Calculated properties

Hf0.5Zr0.5O2 in the polar orthorhombic phase (space group Pca2_1, No. 29) with uncompensated V_O on 1.56% of O sites, (111) layer under equibiaxial strain of 0%, one Hf16Zr16O63 special quasi-random cell, domain-wall-free polarization reversal through the tetragonal phase by r2SCAN+rVV10 → mean anion displacement relative to the cations 0.592 Å, path-averaged effective charge of an anion -1.96 e
Ba-doped polar orthorhombic Hf0.75Zr0.25O2 (Pca2₁) with Ba on 3.12% of cation sites and charge-compensating vacancies on 1.56% of O sites, σ = 0, one Hf23Zr8BaO63 SQS supercell, coherent polarization reversal with polar/spacer layer exchange by r2SCAN+rVV10 → mean anion displacement relative to the cations 0.535 Å, path-averaged effective charge of an anion -1.95 e
polar orthorhombic (Pca21) HfO2 with Ba on 6.25% of the cation sites and Mo on 6.25% of the cation sites, stress-free, one quasi-random Hf28Ba2Mo2O64 cell, uniform polarization reversal with oxygen crossing the cation planes, through Pbcm by r2SCAN+rVV10 → mean anion displacement relative to the cations 0.737 Å, path-averaged effective charge of an anion -2.03 e
Hf0.5Zr0.5O2 (orthorhombic, Pca21, polar) with 1.56% of the anions replaced by Se, unstressed, one Hf16Zr16O63Se SQS, uniform polarization inversion, polar → tetragonal → reversed polar by r2SCAN+rVV10 (remark: the tetragonal structure is distorted) → mean anion displacement relative to the cations 0.590 Å, path-averaged effective charge of an anion -1.96 e
Ce-doped polar orthorhombic Hf0.5Zr0.5O2 (Pca2₁) with Ce on 6.25% of cation sites, (001) thin film, in-plane biaxial strain +3%, one Hf15Zr15Ce2O64 quasirandom supercell, homogeneous ferroelectric switching along the Pbcm path in which O²⁻ penetrates the cation planes by r2SCAN+rVV10 → mean anion displacement relative to the cations 0.780 Å, path-averaged effective charge of an anion -2.12 e
cation-codoped polar orthorhombic ZrO2 containing Ba (3.12% of cation sites) and Mo (3.12% of cation sites), stress-free, single Zr30BaMoO64 special quasirandom structure, collective polarization reversal through the Pbcm intermediate with oxygen crossing the cation planes by r2SCAN+rVV10 → mean anion displacement relative to the cations 0.713 Å, path-averaged effective charge of an anion -2.03 e
polar orthorhombic (Pca21) Hf0.5Zr0.5O2 with Si on 3.12% of the cation sites and uncompensated vacancies on 3.12% of the O sites, stress-free, one quasi-random Zr16Hf15SiO62 cell, uniform polarization reversal with oxygen crossing the cation planes, through Pbcm by r2SCAN+rVV10 → mean anion displacement relative to the cations 0.704 Å, path-averaged effective charge of an anion -2.10 e
Y-doped polar orthorhombic Hf0.5Zr0.5O2 (Pca2₁) with Y on 12.5% of cation sites and charge-compensating vacancies on 3.12% of O sites, (001) thin film, in-plane biaxial strain -2%, one Hf14Zr14Y4O62 quasirandom supercell, homogeneous ferroelectric switching along the Pbcm path in which O²⁻ penetrates the cation planes by r2SCAN+rVV10 → mean anion displacement relative to the cations 0.809 Å, path-averaged effective charge of an anion -1.96 e
(Mg, Hf)-codoped w-GaN with Mg on 8.33% and Hf on 8.33% of cation sites, Ga40Mg4Hf4N48 SQS (one configuration), (0001) film strained biaxially by +2%, homogeneous +P to -P or reverse switching through the layered hexagonal structure by r2SCAN+rVV10 → mean anion displacement relative to the cations 1.157 Å, path-averaged effective charge of an anion -3.06 e
cation-codoped polar orthorhombic ZrO2 containing Mg (3.12% of cation sites) and Ta (6.25% of cation sites), stress-free, single Zr29Ta2MgO64 special quasirandom structure, collective polarization reversal through the Pbcm intermediate with oxygen crossing the cation planes by r2SCAN+rVV10 → mean anion displacement relative to the cations 0.703 Å, path-averaged effective charge of an anion -2.02 e
(Zn, Hf)-codoped w-GaN with Zn on 8.33% and Hf on 8.33% of cation sites, Ga40Zn4Hf4N48 SQS (one configuration), (0001) film strained biaxially by +2%, homogeneous +P to -P or reverse switching through the layered hexagonal structure by r2SCAN+rVV10 → mean anion displacement relative to the cations 1.164 Å, path-averaged effective charge of an anion -3.05 e
(Ca, Hf)-codoped w-AlN with Ca on 16.7% and Hf on 16.7% of cation sites, Al32Ca8Hf8N48 SQS (one configuration), (0001) film strained biaxially by +3%, homogeneous +P to -P or reverse switching through the layered hexagonal structure by r2SCAN+rVV10 → mean anion displacement relative to the cations 0.936 Å, path-averaged effective charge of an anion -3.14 e
Sc-doped polar orthorhombic Hf0.5Zr0.5O2 (Pca2₁) with Sc on 12.5% of cation sites and charge-compensating vacancies on 3.12% of O sites, (111)-oriented film at +2% epitaxial strain, biaxial, one Hf14Zr14Sc4O62 special quasirandom structure, uniform switching in which polar layers become spacers and vice versa by r2SCAN+rVV10 (remark: the polar phase is strongly distorted) → mean anion displacement relative to the cations 0.390 Å, path-averaged effective charge of an anion -1.95 e